Computed values

## LaBi2Te (space group Cmcm)
r²SCAN+rVV10 results
formation energy: -0.93 eV per atom

## ordered PtSe0.5S0.5 (space group P-4m2)
r2SCAN meta-GGA results
formation energy: -0.45 eV per atom

## NaCaGaAs2 (space group Cmc2_1)
HSE06 hybrid DFT results
formation energy: -0.77 eV per atom

## Sr2Pt2Cd (space group Immm)
r2SCAN meta-GGA results
formation energy: -0.81 eV per atom

## CsSnICl2 (space group P4/mbm)
r²SCAN+rVV10 results
formation energy: -1.47 eV per atom

## Na3SrNiGe (space group P21/m)
r2SCAN meta-GGA results
formation energy: -0.21 eV per atom

## CaICl2 (space group P2/m)
r²SCAN+rVV10 results
formation energy: -2.02 eV per atom

## NaLi2BrCl2 (space group Cmc2_1)
r2SCAN meta-GGA results
formation energy: -1.95 eV per atom

## CuGaSi2As4 (space group I-4)
r2SCAN meta-GGA results
formation energy: -0.21 eV per atom

## rhombohedral CsGeBr3
optB86b-vdW results
formation energy: -1.17 eV per atom

## NbH (space group Fm-3m)
DFT (PBE) results
formation energy: -0.12 eV per atom

## Ge2P2S6 (space group P-1)
r²SCAN+rVV10 results
formation energy: -0.26 eV per atom

## Mo2CuAl2B2 (space group Cmmm)
r2SCAN meta-GGA results
formation energy: -0.40 eV per atom

## Heusler Ni2NbGa
r2SCAN meta-GGA results
formation energy: -0.36 eV per atom

## TaGeB (space group Cmcm)
r2SCAN meta-GGA results
formation energy: -0.35 eV per atom

## KSr2Cl5 (space group I4/mcm)
r²SCAN+rVV10 results
formation energy: -2.74 eV per atom

## Li2ZnGa (space group F-43m)
r2SCAN meta-GGA results
formation energy: -0.33 eV per atom

## RbZn2AsTe (space group I4mm)
HSE06 hybrid DFT results
formation energy: -0.62 eV per atom

## Na2CuAu3 (space group R-3m)
r2SCAN meta-GGA results
formation energy: -0.31 eV per atom

## NaSbO2 (space group C2/c)
r²SCAN+rVV10 results
formation energy: -1.65 eV per atom

## Sr2LaN2Cl (space group P-3m1)
r2SCAN meta-GGA results
formation energy: -1.62 eV per atom

## SrYO2I (space group Cmcm)
HSE06 hybrid DFT results
formation energy: -2.90 eV per atom

## ThZnP2 (space group P3m1)
HSE06 hybrid DFT results
formation energy: -0.90 eV per atom

## Mg(OH)2 (space group P4_12_12)
r2SCAN meta-GGA results
formation energy: -1.83 eV per atom
measured: Mg(OH)2 (trigonal, P-3m1): formation enthalpy = -924.7 kJ/mol (298 K)